First-principles data

When an O atom (neighbours Ga at 1.88 Å (which has 3 O), Zn at 2.08 Å (4 O), In at 2.18 Å (5 O), In at 2.48 Å (6 O); 2.57 Å from the defect) at an O vacancy holding one H (charge +1; as H on metal; the missing O was bonded to 2 Ga and 1 Zn; nearest metals Ga at 1.7 Å, Ga at 1.9 Å, Zn at 2.3 Å, Ga at 3.6 Å and In at 3.8 Å) in a-InGaZnO₄ at a low density of 4.75 g/cm³ is calculated with HSE06 ΔSCF on r2SCAN geometries (remark: not checked against measurements; a learned potential made the glass; without the cell's charged background, about 0.2 eV higher per unit of positive charge), the core-level O 1s binding-energy shift (relative to its element's mean in the defect-free film) is 0.59 eV.